Calculated properties

CuIrOs₈ (R3m, No. 160) by PBE => formation enthalpy 0.04 eV atom⁻¹
Fe₂PbKO₃F₃ (R32, No. 155) by r2SCAN+U => volumetric mass density 5.99 g/cm³, formation energy with respect to competing phases 62 meV per atom
AcCoO3 (Pm-3m) by r2SCAN => volume per atom 11.8 Å³ per atom
WNiCuS₄ (P4̄2c, No. 112) by r2SCAN (remark: the magnetic order is undecided) => net spin moment 0.00 Bohr magnetons per atom
FeRhO2(OH)2 (P21/c) by r2SCAN => K0 194 GPa
Sn₃Pd₂CoY₃ (P6̄2m, No. 189) by r2SCAN => net spin moment 0.00 Bohr magnetons per atom
Ag₂Tm₅Na₃Te₁₀ (C2/m, No. 12) by HSEsol => volumetric mass density 6.94 g/cm³, formation energy with respect to competing phases 39 meV per atom
AlAcF₆ (R3̄m, No. 166) by r2SCAN+rVV10 => volume per atom 12.1 Å³ per atom